Simulation summary

[GGA-PBEsol] ordered Sc0.6In0.4N (R-3m), +1.6% biaxial strain in the (0001) plane: energy relative to the unstrained structure = 7.880 meV atom⁻¹, mean biaxial stress (tension positive) = 6.781 GPa
[PET-OMat-S (machine-learned potential)] SnSi6C7 (I-4m2), -2% biaxial strain in the (001) plane: energy relative to the unstrained structure = 11.16 meV atom⁻¹, mean biaxial stress (tension positive) = -8.225 GPa
[PET-OMAD-S (machine-learned potential)] Si8C7Ge (Pm), -1.5% uniaxial strain along [010]: energy relative to the unstrained structure = 2.751 meV atom⁻¹, uniaxial stress σ (positive in tension) = -5.238 GPa
[PET-OMat-S (machine-learned potential)] fluorite-type PtIn2, -1% biaxial strain in the (001) plane: energy relative to the unstrained structure = 1.365 meV atom⁻¹, mean biaxial stress (tension positive) = -0.968 GPa
[GFN1-xTB (tight binding)] In2GaAlN4 (Cm), +2.25% uniaxial strain along [100]: energy relative to the unstrained structure = 2.167 meV atom⁻¹, uniaxial stress σ (positive in tension) = 2.218 GPa
[PET-OMat-S (machine-learned potential)] MoAg (Cmmm), -0.8% biaxial strain in the (001) plane: energy relative to the unstrained structure = 2.019 meV atom⁻¹, mean biaxial stress (tension positive) = -2.530 GPa
[PET-MAD-S 1.6 (machine-learned potential)] HfZr4CN4 (R3m), -1.5% biaxial strain in the (0001) plane: energy relative to the unstrained structure = 7.018 meV atom⁻¹, mean biaxial stress (tension positive) = -6.205 GPa
[PET-MAD-S 1.6 (machine-learned potential)] Ge2SiC (P-4m2), +1% biaxial strain in the (100) plane: energy relative to the unstrained structure = 2.383 meV atom⁻¹, mean biaxial stress (tension positive) = 2.305 GPa